{"formula": "LaF3 (0001) surface", "case": "ligand transfer F* + B(CH3)3 → CH3* + BF(CH3)2, which hands CH3 to a top La atom (originally bonded to 9 F), surface area of 1.33 nm² per cell", "xc": "r2SCAN+rVV10", "remark": "the saddle covers only a later part of the step", "Bader charge of the reacting La atom at the transition state [e]": 2.37, "Bader charge of the reacting F atom at the transition state [e]": -0.86, "Bader charge of the reacting B atom at the transition state [e]": 2.18, "Bader charge of the reacting C atom at the transition state [e]": -0.46}